Q: What does HSE06 give for Al5P3As2(100) surface (C2) (13.2 Å thick film) (remark: doubtful: it includes the strain energy of another functional's geometry)?
A: The surface energy is 1.58 J/m².

Q: What does HSE06 give for In6PSb5(100) surface (C2) (20.4 Å thick film) (remark: doubtful: it includes the strain energy of another functional's geometry)?
A: The surface energy is 0.41 J/m².

Task: estimate the Stillinger-Weber (force field) result for HgCd2Te3(100) surface (Imm2) (9.2 Å thick film).
Answer: surface energy 0.53 J/m²

Q: What does r²SCAN+SOC give for AlAuNb(100) surface (I4mm) (8.9 Å thick film)?
A: The surface energy is 1.96 J/m².

Q: What does GGA-PBEsol give for the (100) surface of AgCuAl2S4 (I-42m) (8.0 Å film)?
A: The surface energy is 1.22 J/m².

Task: estimate the r²SCAN+rVV10 result for the (10-10) surface of Sc4Rh2CuZn (R-3m) (3.9 Å film) (remark: doubtful: it includes the strain energy of another functional's geometry).
Answer: surface energy 1.72 J/m²

Q: What does WC give for the (111) surface of Ca6Mg2N (Fm-3m) (5.9 Å film) (remark: doubtful: it includes the strain energy of another functional's geometry)?
A: The surface energy is 0.57 J/m².

Task: estimate the r²SCAN+rVV10 result for PtBaTeO6(11-20) surface (P312) (10.5 Å thick film) (remark: doubtful: the cells may differ in a second way, such as a distortion that only some of them made, so their differences needn't come from the stated change).
Answer: surface energy 1.56 J/m²